DFT results

Q: What does HISS give for NaBH3 [P-1]?
A: The computed band gap Eg is 6.45 eV.

Q: What does r2SCAN give for Sr3Ag8Sn [Cm]?
A: The DOS within ~0.4 eV of EF is 0.390 states/eV per atom.

Task: estimate the CHGNet 0.3.0 (machine-learned potential) result for MoFeCo3 [P1] (remark: doubtful: the cell and its end members may not have kept one structure).
Answer: mixing enthalpy with respect to I4/m MoFe₄ and I4/m MoCo₄ 23.00 meV atom⁻¹

Task: estimate the r2SCAN result for ZnCu₂PdY₄ (112̄0) [R3̄m, #166] (9.8 Å film).
Answer: electron work function 3.31 eV

Task: estimate the HSE06 result for a film, in (0001) orientation, of Au₂PdMg₄ (about 15 Å thick (on the ordered crystal's own axes), with Al for the outermost Mg).
Answer: DOS within ~0.2 eV of EF 0.238 states/eV per atom

Q: What does HSEsol give for ZnCu₂Au (100) [I4̄m2, #119] (3.8 Å film)?
A: The DOS within ~0.2 eV of EF is 0.249 states/eV per atom.

Q: What does optPBE-vdW give for the (110) surface of Sc3RuPt2 [P4/mmm] (4.6 Å film) (remark: doubtful)?
A: The DOS within ~0.2 eV of EF is 0.692 states/eV per atom.

Task: estimate the r²SCAN+SOC result for Ir₂Y₅ [C2/c, #15].
Answer: DOS within ~0.4 eV of EF 0.902 states/eV per atom

Task: estimate the MVS result for Si-site Co (Co_{Si}) (site 2 of 2) in Pd₂Si [P31m, #157] (1 in 9).
Answer: DOS within ~0.4 eV of EF 0.357 states/eV per atom, DOS spin polarization near EF -27.74 %, net spin magnetisation per cell 3.154 μB and maximum spin magnetic moment on a single atom 2.282 μB

Q: What does PBEsol give for AlAu₆La₂ (112̄0) [P3̄m1, #164] (9.4 Å film)?
A: The electron work function is 4.30 eV.

Task: estimate the LDA result for U-site Zr (Zr_{U}) in WUB₄ [Cmmm, #65] (1 in 4).
Answer: DOS within ~0.4 eV of EF 0.699 states/eV per atom and maximum spin magnetic moment on a single atom 0.000 μB

Q: What does LDA give for a film, in (101̄0) orientation, of NiGe (about 10 Å thick, with Pd for the outermost Ni)?
A: The DOS within ~0.2 eV of EF is 0.594 states/eV per atom.